Simulation summary

Crystal & System & Functional & Remark & Result \\
\hline
planar-constrained hexagonal h-Al$_{0.75}$Sc$_{0.25}$N with 8.33% of the cations replaced by La & on a wurtzite-phase (0001) template at -2% epitaxial strain, single quasirandom Al$_{32}$Sc$_{12}$La$_4$N$_{48}$ supercell & LDA & not checked against measurements & relative energy with respect to the wurtzite film 425.7 meV per formula unit \\
amorphous Ga-Zn oxide (Ga:Zn = 1:2) & O atom (bonded to 1 Ga and 2 Zn; to 1 Ga and 3 Zn without the defect; 3.19 Å from the defect) at an O vacancy holding two H (charge 0; as two H on metals; the missing O was bonded to 2 Ga and 1 Zn; nearest metals Ga at 1.8 Å, Zn at 2.0 Å, Zn at 2.5 Å, Zn at 2.6 Å and Zn at 3.5 Å) & r²SCAN & such values missed their lab check; a learned potential made the glass; includes a lasting rearrangement of the glass & NQCC C_Q for ¹⁷O 3.70 MHz; η (EFG) 0.87 \\